wurtzite ZnO with Ca on 8.33% of the cation sites, (0001) film at +2% biaxial strain, one quasi-random Zn44Ca4O48 cell, single domain
functional: DFT-PBEsol
remark: the same calculation in r2SCAN+rVV10 missed its lab check
effective piezoelectric coefficient d33,f of a clamped film along the film normal: 11.70 pm/V

scandium-doped wurtzite AlN (8.33% of cation sites), (0001) thin film under -1% biaxial strain, one quasirandom Al44Sc4N48 supercell, monodomain state
functional: DFT (LDA)
remark: not checked against measurements
effective piezoelectric coefficient d33,f of a clamped film along the film normal: 4.82 pm/V

lanthanum-doped wurtzite Al0.75Sc0.25N (8.33% of cation sites), (0001) thin film under +1% biaxial strain, one quasirandom Al32Sc12La4N48 supercell, monodomain state
functional: DFT-r2SCAN
remark: the same calculation in r2SCAN+rVV10 missed its lab check
effective piezoelectric coefficient d33,f of a clamped film along the film normal: 11.09 pm/V

calcium- and titanium-codoped wurtzite AlN, with 8.33% and 8.33% of cation sites occupied, respectively, (0001) thin film under +3% biaxial strain, one quasirandom Al40Ca4Ti4N48 supercell, monodomain state
functional: DFT-r2SCAN
remark: the same calculation in r2SCAN+rVV10 missed its lab check
effective piezoelectric coefficient d33,f of a clamped film along the film normal: 10.76 pm/V